First-principles data

We ran r2SCAN+rVV10 on the 180° domain wall on (010) in polar orthorhombic (Pca21) Hf0.917La0.042Ta0.042O2 (with the tetragonal pattern kept and the polar layers in register, one random arrangement of 216 sites) (remark: not checked against measurements) and found that its mean barrier for the wall to move one step, held flat (with oxygen staying in its cation tetrahedron) is 103 mJ/m².